DFT results

AlN(101̄0) with one NH₂ on each surface Al atom and one H on each surface N atom, surface N atom (bonded to H and Al, and to Zr of the adsorbate; accepting an H bond from N, donating an H bond to N; level with the adsorbate-free surface's top heavy atom) beside the adsorbed product of the step N-H* + ZrCp(NMe2)3 → N-Zr(C5H5)(NMe2)2* + HNMe2, adsorption density 1.08 nm⁻² by r²SCAN+rVV10 (remark: the product may have lower forms) → r(N-H) 1.02 Å, r(N-Al) 1.81 Å, length of the N-Zr bond to the adsorbed species 2.10 Å, H-bond distance as acceptor, measured to the H on the donor N 2.15 Å, r(H···N) as hydrogen-bond donor 2.30 Å
hydroxyl-terminated monoclinic HfO₂ (1̄11) (terminal OH: 2.3 nm⁻², bridging OH: 2.3 nm⁻², H₂O: 2.3 nm⁻²), N atom (in C2H7N, which has no bond to the surface; bonded to H and 2 C; accepting an H bond from O, donating an H bond to O) of reacted Hf(NMe2)4 (split into C6H19HfN3 (with H from the slab, on Hf and O) and C2H7N (with H from the slab, with no bond to the surface)), adsorption density 0.76 nm⁻² by r²SCAN+rVV10 (remark: other products may be lower) → r(N-H) 1.02 Å, r(N-C) 1.46 Å, H-bond distance as acceptor, measured to the H on the donor O 1.60 Å, r(H···O) as hydrogen-bond donor 1.94 Å, height z (z = 0 at the top heavy atom of the adsorbate-free surface) 1.7 Å
hydroxyl-covered anatase TiO₂(001) with a terminal OH density of 4.7 × 10¹⁴ cm⁻², N atom (in C11H24N3Zr; bonded to H, 2 C and Zr) of reacted ZrCp(NMe2)3 (turned into C11H24N3Zr (with H from the slab, on O)), adsorption density 0.78 nm⁻² by r²SCAN+rVV10 (remark: the real surface's full reconstruction is left out; other products may be lower) → r(N-H) 1.02 Å, r(N-C) 1.48 Å, r(N-Zr) 2.50 Å, height z (z = 0 at the top heavy atom of the adsorbate-free surface) 1.7 Å
fully NH-covered TiN(111), with NH on the N sites that continue the bulk lattice, N atom (bonded to 2 H, and to Ti of the surface) of intact adsorbed NH2, adsorption density 1.08 nm⁻² by r²SCAN+rVV10 (remark: an idealized termination; at best metastable, as a reacted form is lower; a bond of the surface opens) → r(N-H) 1.01 Å, adsorbate–surface N–Ti bond length 1.92 Å, height z (z = 0 at the top heavy atom of the adsorbate-free surface) 2.6 Å
hydroxylated α-cristobalite SiO₂(101) (single silanols, 4.9 OH/nm²), N atom (in a molecule with no bond to the surface; bonded to H, N and C; accepting an H bond from O) of intact adsorbed tBuNHNH2, adsorption density 0.61 nm⁻² by r²SCAN+rVV10 → r(N-H) 1.02 Å, N-N bond distance 1.43 Å, r(N-C) 1.49 Å, H-bond distance as acceptor, measured to the H on the donor O 1.71 Å, height z (z = 0 at the top heavy atom of the adsorbate-free surface) 1.8 Å
GaN(101̄0) with one NH₂ on each surface Ga atom and one H on each surface N atom, surface N atom (bonded to 2 H and Ga, and to Mo of the adsorbate; donating an H bond to N; level with the adsorbate-free surface's top heavy atom) beside intact adsorbed MoO2Cl2, adsorption density 1.01 nm⁻² by r²SCAN+rVV10 → r(N-H) 1.02 Å, r(N-Ga) 1.93 Å, length of the N-Mo bond to the adsorbed species 2.22 Å, r(H···N) as hydrogen-bond donor 2.26 Å